Computed values

DD-RSH-CAM gives SiH8 (I-4m2, No. 119) (at 2 GPa) a computed smallest direct gap of 10.50 eV.
MACE-MPA-0 (machine-learned potential) gives Ca4SbSe2Cl (I4/mmm, No. 139) a volume of 28 Å³ per atom.
PBEsol+SOC predicts that Rb2LiNiF6 (Fm-3m, No. 225) (FM) has a net magnetic moment of 0.1 μB per atom.
DFT (LDA) predicts that TaReTe4 (Pmma, No. 51) has a mean electron effective mass of 0.49 electron masses.
DFT (r2SCAN) gives Al5P2AsSb2 (Imm2, No. 44) (at 6 GPa) a volume of 23 Å³ per atom.
PET-OMat-S (machine-learned potential) predicts that Y2C3N6 (C2/m, No. 12) (ε_biax = +1.2% in the (001) plane) has a volume of 13 Å³ per atom.
BEEF-vdW predicts that La2Ag3Pd (Pmm2) (on the lattice of La2Ag3Ni) has a computed band gap of 0.0 eV.
MACE-MPA-0+D3(BJ) (machine-learned potential) gives LuAlH6 (R-3m, No. 166) (at 4 GPa) a volume of 7 Å³ per atom.
DFT-PBEsol predicts that CaCu4P2 (R-3m, No. 166) has a reflectance at 589 nm of 46.98 %, a refractive index at 589 nm of 3.553, an extinction coefficient at 589 nm of 2.465, a refractive index at 193 nm of 1.811 and an extinction coefficient at 193 nm of 1.814.
DFT (r2SCAN) gives tetragonal LiYO2 (I41/amd, No. 141) a density of 4.172 g/cm³, a mean distance to the nearest neighbour of 2.232 Å, a lattice constant a of 4.427 Å, a lattice constant c of 10.38 Å and a mean distance from the Y site to its 6 nearest neighbours of 2.258 Å. Experiment gives it a = 4.44, c = 10.3 Å (tetragonal, powder, metastable, quenched from above 900 C). Experiment gives LiYO2 (phase not stated) a density of 4.12 g/cm³.
DFT (LDA) predicts that C14H20CuF12N2O2 (P2/c, No. 13) (at 1.5 GPa) has a net magnetic moment of 0.0 μB per atom.
r2SCAN+rVV10 gives V2MoSe4Te2 (P3m1, No. 156) a formation energy of -0.6 eV per atom.